CCSD(T)//PBE0-D3(BJ) gives the gas-phase reaction GaH3(py) → GaH3 + pyridine (py: pyridine) a bond dissociation enthalpy at 298 K of 97.0 kJ/mol.
r2SCAN predicts that an O atom (bonded to 4 Zn; 2.98 Å from the defect) at an O vacancy (charge +2; the missing O was bonded to 2 In and 2 Zn; nearest metals Zn at 2.3 Å, In at 2.5 Å, In at 2.7 Å, Zn at 3.1 Å and Zn at 3.2 Å) in amorphous In-Zn oxide (In:Zn = 1:1) (remark: not checked against measurements; a learned potential made the glass; without the cell's charged background, about 0.2 eV higher per unit of positive charge; with the core hole its sign may differ) has an initial-state O 1s core-level shift (CLS) from the mean O binding energy in the defect-free film of 0.66 eV and an O 1s BE shift (initial state only, same atom, defective minus pristine) of 0.27 eV.